## rhombohedral bismuth iron oxide
GGA-PBE results
remark: not the ground state; doubtful
density of states within about 0.4 eV of the Fermi level: 0.489 states/eV per atom
spin polarisation near the Fermi level: -38.88 %

## TiZrHfN3 [P3m1, trigonal], neutral hafnium-site vacancy (V(Hf)), calculated in a cell of 24 atoms
optB88-vdW results
density of states within about 0.4 eV of the Fermi level: 0.321 states/eV per atom